Calculated properties

Crystal	Symmetry	Theory	Result
monoclinic Sc₂Pt₇RhIn₆	Pm	DFT (r2SCAN)	volumetric mass density 13.30 g/cm3; average nearest-neighbor distance 2.764 Å; avg. distance from Rh to its 8 NNs 2.845 Å; avg. distance from Pt to its 8 NNs 2.837 Å
rhombohedral Ta₄Nb₂Al₇	R3m	DFT (r2SCAN)	volumetric mass density 8.693 g/cm3; average nearest-neighbor distance 2.633 Å; cell length a 5.130 Å; unit-cell edge length c 27.62 Å; avg. distance from Ta to its 8 NNs 2.862 Å; avg. distance from Nb to its 8 NNs 2.943 Å
triclinic PtCu₄Ni₂	P1̄	DFT (r2SCAN)	volumetric mass density 11.44 g/cm3; average nearest-neighbor distance 2.498 Å; cell length a 4.410 Å; b-axis lattice constant 4.422 Å; unit-cell edge length c 4.425 Å; avg. distance from Ni to its 12 NNs 2.543 Å
monoclinic HfZrTiN₂	Cm	DFT (r2SCAN)	volumetric mass density 8.671 g/cm3; average nearest-neighbor distance 2.114 Å; cell length a 10.10 Å; b-axis lattice constant 4.642 Å; unit-cell edge length c 6.183 Å; conventional unit-cell parameter β 114.0 degrees
Mg4Zn3Cd3Se8Te2	Cm	DFT-PBEsol	volumetric mass density 4.696 g/cm3; average nearest-neighbor distance 2.541 Å; cell length a 34.75 Å; b-axis lattice constant 4.218 Å; unit-cell edge length c 7.337 Å; conventional unit-cell parameter β 93.70 degrees
monoclinic ZnW₂Cu₁₂	C2/m	DFT (r2SCAN)	volumetric mass density 10.66 g/cm3; average nearest-neighbor distance 2.537 Å; cell length a 4.525 Å; b-axis lattice constant 7.812 Å; unit-cell edge length c 10.65 Å; conventional unit-cell parameter β 98.19 degrees
monoclinic PbBi₂Te₃Se	Pm	r2SCAN+rVV10	volumetric mass density 7.703 g/cm3; average nearest-neighbor distance 3.056 Å; cell length a 7.594 Å; b-axis lattice constant 4.386 Å; unit-cell edge length c 14.29 Å; conventional unit-cell parameter β 100.2 degrees
monoclinic ordered YAgSe₀.₇₅S₀.₂₅Te	Pm	hybrid DFT (HSE06)	volumetric mass density 6.044 g/cm3; average nearest-neighbor distance 2.808 Å; cell length a 7.973 Å; b-axis lattice constant 4.591 Å; unit-cell edge length c 12.05 Å; conventional unit-cell parameter β 102.8 degrees